Calculated properties

Br6 Fr2 Mn1 [#225] / r2SCAN+SOC / Br orbital magnetic moment (spin quantization axis along [1 1 −1]) 0.012 μ_B / Br orbital magnetic moment (spin quantization axis along [1 −1 0]) 0.012 μ_B
C10H11N3O [#9] / r2SCAN+rVV10 shifted to the HSE06 gap / νd 10
Al2 Ba1 Si2 [#62] / r2SCAN+SOC (remark: The undoped crystal's own electrons and holes change the coefficient by 10 μV/K or more up to 10²⁰ per cm³ at 300 K, up to 10²⁰ at 600 K and up to 10²¹ at 900 K, and the second set's often at heavier doping and lower temperature too. Those values, of which some even have their sign reversed, hang on the overlap, and on giving electrons and holes the same relaxation time. r2SCAN can close a real gap. HSE06 gives these bands no gap) / intrinsic Seebeck coefficient along the a axis at 300 K 7 uV/K
Ba5NiAg [C2/c] / r2SCAN meta-GGA / main component Vzz of the EFG tensor at Ni 1.34 ×10²¹ V/m² / η of the EFG at Ni 0.91 / Ni NQCC (absolute value) 5.25 MHz / highest pure quadrupole resonance frequency of nickel 2.96 MHz / main component Vzz of the EFG tensor at Ag -4.94 ×10²¹ V/m² / η of the EFG at Ag 0.49
Al3 Cr1 Ni12 [#123] / r2SCAN+SOC / magnetic anisotropy constant K -0.026 MJ/m³ / magnetic anisotropy ΔE -0.028 meV per magnetic atom
Mn3 Si4 Ti2 [#64] / r2SCAN+SOC / magnetic anisotropy constant K 0.055 MJ/m³ / magnetic anisotropy ΔE 0.014 meV per magnetic atom / anisotropy field 0.37 T / magnetic hardness parameter √(K/(μ₀M_s²)) 0.71 / theoretical maximum energy product 27 kJ/m³
C26H22Cl2IrN6 [#2] / r2SCAN+rVV10 / spin-orbit-corrected cohesive energy E_coh 5.10 eV atom⁻¹
F6 Ir1 Tl1 [#148] / r2SCAN meta-GGA / main component Vzz of the EFG tensor at Ir 40.2 ×10²¹ V/m² / η of the EFG at Ir 0.09 / Ir NQCC (absolute value) 794 MHz / highest pure quadrupole resonance frequency of iridium 398 MHz
Al2 Au1 Ba1 [#166] / r2SCAN meta-GGA / main component Vzz of the EFG tensor at Ba -4.83 ×10²¹ V/m² / Ba NQCC (absolute value) 27.6 MHz / highest pure quadrupole resonance frequency of barium 13.8 MHz / main component Vzz of the EFG tensor at Au 19.7 ×10²¹ V/m² / η of the EFG at Au 0.00
Ba6In5N [R-3c] / r2SCAN meta-GGA / nearest-neighbour Ba–N distance 2.78 Å / shortest In–In bond length 3.06 Å
6H perovskite NaBa3Os2O9 / r2SCAN meta-GGA / Curie point Tc 33 K / molecular-field ordering temperature 59 K / ΘCW 59 K / magnon stiffness 94 meV Å² / exchange stiffness constant Aex 0.52 pJ/m
Au2 Mn1 Sn1 [#123], 197Au Mössbauer parameters / r2SCAN meta-GGA / Au Mössbauer ΔEQ -1.16 mm/s / main component Vzz of the EFG tensor at Au -10.9 ×10²¹ V/m² / η of the EFG at Au 0.00
HfSiSe (hafnium silicon selenide) [#129], holes / HSE06+SOC / Seebeck coefficient at 300 K and a carrier concentration of 1e+20 cm⁻³ -3 uV/K
MoFeNi2 [I4/mmm] / r2SCAN+SOC / magnetic anisotropy constant K 1.72 MJ/m³ / magnetic anisotropy ΔE 0.51 meV per magnetic atom / anisotropy field 10 T / magnetic hardness parameter √(K/(μ₀M_s²)) 3.45 / theoretical maximum energy product 36 kJ/m³
Ca6Au2Ga [Fmmm] / r2SCAN meta-GGA / main component Vzz of the EFG tensor at Au -4.85 ×10²¹ V/m² / η of the EFG at Au 0.07 / Au NQCC (absolute value) 64.2 MHz / highest pure quadrupole resonance frequency of gold 32.1 MHz
Au1 Na1 P2 [#15] / r2SCAN meta-GGA / Au NQCC (absolute value) 939 MHz / highest pure quadrupole resonance frequency of gold 470 MHz